{"formula": "CuAl2", "sg": "I4/mcm", "case": "Pt migration by the vacancy mechanism, starting from Pt on Al's site and a vacancy of Al, whose lowest pair has Pt moved to Cu's site", "xc": "r²SCAN", "remark": "this method missed its lab check", "Ea for diffusion at constant cv [eV]": 0.70}
{"formula": "CoSi₂ (cobalt disilicide)", "sg": "Fm3̄m", "case": "vacancy-mediated migration of Ir, occupying the Co lattice site, associated with a missing Co atom", "xc": "RPBE on r2SCAN geometries", "remark": "the same calculation in r2SCAN missed its lab check; an upper bound", "Ea for diffusion at constant cv [eV]": 2.19}
{"formula": "MoP (molybdenum phosphide)", "sg": "P6̄m2", "case": "vacancy-mediated migration of Si, occupying the Mo lattice site, associated with a missing Mo atom", "xc": "optB86b-vdW on r2SCAN geometries", "remark": "the same calculation in r2SCAN missed its lab check; a structure wasn't relaxed in its final electronic state", "Ea for diffusion at constant cv [eV]": 3.00}
{"formula": "NbC (niobium carbide)", "sg": "Fm3̄m", "case": "vacancy-mediated migration of Hf, occupying the Nb lattice site, associated with a missing Nb atom", "xc": "PBEsol on r2SCAN geometries", "remark": "the same calculation in r2SCAN missed its lab check; the ideal crystal is unstable in this method", "Ea for diffusion at constant cv [eV]": 5.44}